Simulation summary

low-density a-InGaZnO4 (ρ = 5.24 g/cm³), In atom (neighbours O at 2.09, 2.10, 2.15, 2.29, 2.29 and 2.43 Å; nearest metal Zn at 2.98 Å; 4.87 Å from the defect) at an O vacancy holding one H (charge 0; as H on metal; the missing O was bonded to 2 Ga and 1 Zn; nearest metals Ga at 1.8 Å, Ga at 2.0 Å, Zn at 2.3 Å, In at 3.4 Å and In at 3.9 Å) | LAK on r²SCAN geometries (remark: a learned potential made the glass; it may ionize in a larger cell; this form is never the stable one in HSE06) | s-projected atomic spin population (PAW sphere): 0.003 electrons | p-projected spin density integrated over the atomic PAW sphere: 0.001 electrons | d component of the site-projected spin magnetisation (PAW sphere): 0.000 electrons